{"compound": "Mg2InN", "space_group": "P63/mmc", "method": "phonons alone in r2SCAN, at 300 K", "mean free path of electrons at 300 K in r2SCAN [nm]": 4.8}
{"compound": "Ta2ReOs", "space_group": "Fm-3m", "method": "phonons alone in r2SCAN, at 300 K", "mean free path of electrons at 300 K in r2SCAN [nm]": 3.4}
{"compound": "NaCa2Cu3Sb3", "space_group": "P-6m2", "method": "phonons alone in r2SCAN, at 300 K", "mean free path of electrons at 300 K in r2SCAN [nm]": 17.3}
{"compound": "Mg4AgAu2Bi", "space_group": "P4/mmm", "method": "phonons alone in r2SCAN, at 300 K", "mean free path of electrons at 300 K in r2SCAN [nm]": 10.0}
{"compound": "ThAl2", "space_group": "P6/mmm", "method": "phonons alone in r2SCAN, at 300 K", "mean free path of electrons at 300 K in r2SCAN [nm]": 32.6}
{"compound": "Ru3B5", "space_group": "P-6m2", "method": "phonons alone in r2SCAN, at 300 K", "mean free path of electrons at 300 K in r2SCAN [nm]": 15.5}
{"compound": "Cu5Al", "space_group": "P-62m", "method": "phonons alone in r2SCAN, at 300 K", "mean free path of electrons at 300 K in r2SCAN [nm]": 24.3}
{"compound": "ZrReSi", "space_group": "P-62m", "method": "phonons alone in r2SCAN, at 300 K", "mean free path of electrons at 300 K in r2SCAN [nm]": 8.4}